DFT results

formula & symmetry & case & theory & remark & result & lab value \\
\hline
layered perovskite Sr$_{5}$Ti$_{4}$O$_{13}$ (Ruddlesden-Popper type) with Sn occupying 2 of the Ti sites in every 2 formula units & - & lowest arrangement found, stress-free, space group Aea2, the ideal Ruddlesden-Popper cell's axes a ≤ b & r2SCAN+rVV10 & not checked against measurements; its symmetry isn't settled & lattice constant a 3.916 Å; lattice constant b 3.916 Å; lattice constant c 36.306 Å; volume per formula unit 278.42 Å³; mean bond angle at the anions that join octahedra 173.3 degrees & - \\
polar Pca2₁ Hf$_{0.5}$Zr$_{0.5}$O$_{2}$ containing K on 6.25% of cation sites together with compensating O-site vacancies on 4.69% of O sites & - & unstressed, disorder represented by a single Hf$_{15}$Zr$_{15}$K$_{2}$O$_{61}$ quasirandom cell & r2SCAN+rVV10 & not checked against measurements; a more distorted form of the stress-free polar phase is lower & lattice constant a 5.269 Å; lattice constant b 5.027 Å; lattice constant c 5.118 Å & - \\
zb-Zn$_{0.67}$Mg$_{0.33}$O with 8.33% S on the anion sublattice & - & unstressed, disorder represented by a single Zn$_{32}$Mg$_{16}$O$_{44}$S$_{4}$ quasirandom cell & LDA & not checked against measurements & lattice constant a 4.561 Å & - \\
layered hexagonal phase of AlN containing beryllium at 8.33% and zirconium at 8.33% of the cation sites, constrained to stay flat & - & unstressed, disorder represented by a single Al$_{40}$Be$_{4}$Zr$_{4}$N$_{48}$ quasirandom cell & LDA & not checked against measurements & lattice constant a 3.288 Å; lattice constant c 4.195 Å & - \\
layered hexagonal phase of AlN containing boron at 8.33% and lanthanum at 8.33% of the cation sites, constrained to stay flat & - & unstressed, disorder represented by a single Al$_{40}$B$_{4}$La$_{4}$N$_{48}$ quasirandom cell & r2SCAN+rVV10 & not checked against measurements & lattice constant a 3.358 Å; lattice constant c 4.312 Å & - \\
Ca and Ti co-doped wurtzite Al$_{0.67}$Sc$_{0.33}$N (8.33% and 8.33% of cation sites, respectively) & - & unstressed, disorder represented by a single Al$_{24}$Sc$_{16}$Ti$_{4}$Ca$_{4}$N$_{48}$ quasirandom cell & r²SCAN & not checked against measurements & lattice constant a 3.356 Å; lattice constant c 5.000 Å & - \\
elemental tantalum & P4$_{2}$/mnm & - & r²SCAN & - & lattice constant a 10.221 Å; lattice constant c 5.308 Å & a = 10.194, c = 5.313 Å (β) \\
iron-doped AlN, hexagonal BN-like polymorph with planarity enforced, 8.33% cation-site doping & - & unstressed, disorder represented by a single Al$_{44}$Fe$_{4}$N$_{48}$ quasirandom cell & GGA-PBEsol & not checked against measurements & lattice constant a 3.313 Å; lattice constant c 4.135 Å & - \\
Zn-Ge codoped zincblende GaN with 12.5% and 12.5% of the cations replaced, respectively & - & unstressed, disorder represented by a single Ga$_{36}$Zn$_{6}$Ge$_{6}$N$_{48}$ quasirandom cell & r²SCAN & not checked against measurements & lattice constant a 4.502 Å & - \\
perovskite SrTiO3 with 6 Ba for Sr and 6 Hf for Ti in 8 formula units & - & one quasi-random cell, stress-free, space group Cm, pseudocubic axes a ≤ b ≤ c & r2SCAN+rVV10 & not checked against measurements & lattice constant a 4.099 Å; lattice constant b 4.099 Å; lattice constant c 4.127 Å; volume per formula unit 69.34 Å³; mean bond angle at the anions that join octahedra 171.8 degrees & - \\
layered hexagonal (held flat) Al0.75Sc0.25N with Mg on 2.08% of the cation sites and Si on 2.08% of the cation sites & - & stress-free, one quasi-random Al34Sc12SiMgN48 cell & r2SCAN+rVV10 & not checked against measurements & lattice constant a 3.397 Å; lattice constant c 4.243 Å & - \\
perovskite BaZrO3 with 2 Bi for Ba and 1 Ba vacancy in 8 formula units & - & lowest arrangement found, stress-free, space group P4mm, pseudocubic axes a ≤ b ≤ c & GGA-PBEsol & not checked against measurements & lattice constant a 4.161 Å; lattice constant b 4.161 Å; lattice constant c 4.181 Å; volume per formula unit 72.41 Å³; mean bond angle at the anions that join octahedra 166.4 degrees & - \\
wurtzite GaN with Ca on 18.8% of the cation sites and compensating vacancies on 6.25% of the N sites & - & stress-free, one quasi-random Ga39Ca9N45 cell & LDA & not checked against measurements & lattice constant a 3.250 Å; lattice constant c 5.231 Å & - \\
zinc and tin co-doped GaN, rocksalt phase, at 12.5% and 12.5% of the cation sites, respectively & - & unstressed, disorder represented by a single Ga$_{36}$Zn$_{6}$Sn$_{6}$N$_{48}$ quasirandom cell & GGA-PBEsol & not checked against measurements & lattice constant a 4.291 Å & - \\